crystal, space group, system, theory, remark, ¹⁰¹Ru isotropic hyperfine constant [MHz], axial component b of the ¹⁰¹Ru hyperfine tensor (A∥ = A_iso + 2b) [MHz]
alpha-Al2O3, R-3c, "Ru(Al), charge 0, spin 1/2, about C3 symmetry, nucleus: Ru with 6 O at 2.00 to 2.03 Å, part of the defect and with the most spin", PBEsol on HSE06 geometries, "transition-metal guests' couplings missed their lab check; the orbital term is left out, and may be large", 47.9, -35.4